DFT results

HSE06@PBE gives ordered SnSe1.25S0.75 [Cm] a calculated electronic band gap of 1.08 eV. DFT (LDA) predicts that Ni4SiGe3 [Pm] (+2% biaxial strain in the (001) plane) has a calculated electronic band gap of 0.00 eV. HSE06@PBE gives HfSiC2 [Cm] a calculated electronic band gap of 1.50 eV. vdW-DF predicts that ordered Ba0.5Sr0.5GeS3 [P-6m2] has a calculated electronic band gap of 0.00 eV.